Computed values

Within DD-RSH-CAM, Nb_{Ge} in zinc blende GeSi is found to have a nearest-neighbor Nb-Si distance (charge state +1) of 2.45 Å, a niobium displacement from the lattice site in the +1 charge state of 0.88 Å, a nearest-neighbor Nb-Si distance (charge state 0) of 2.46 Å, a niobium displacement from the lattice site in the 0 charge state of 0.32 Å, a nearest-neighbor Nb-Si distance (charge state -1) of 2.44 Å and a niobium displacement from the lattice site in the -1 charge state of 0.14 Å.
Nb_{Ge} in tetragonal GeSi3 (P-4m2, #115) (alloy with ordered site occupancies) was studied in DD-RSH-CAM, where its nearest-neighbor Nb-Si distance (charge state +1) equals 2.44 Å, its niobium displacement from the lattice site in the +1 charge state equals 0.89 Å, its nearest-neighbor Nb-Si distance (charge state 0) equals 2.46 Å, its niobium displacement from the lattice site in the 0 charge state equals 0.59 Å, its nearest-neighbor Nb-Si distance (charge state -1) equals 2.48 Å and its niobium displacement from the lattice site in the -1 charge state equals 0.03 Å.
Within HSE06, Nb on Si's site in diamond cubic Si (Fd-3m) is found to have a nearest-neighbor Nb-Si distance (charge state +1) of 2.45 Å, a niobium displacement from the lattice site in the +1 charge state of 0.87 Å, a nearest-neighbor Nb-Si distance (charge state 0) of 2.44 Å, a niobium displacement from the lattice site in the 0 charge state of 0.67 Å, a nearest-neighbor Nb-Si distance (charge state -1) of 2.45 Å and a niobium displacement from the lattice site in the -1 charge state of 0.13 Å.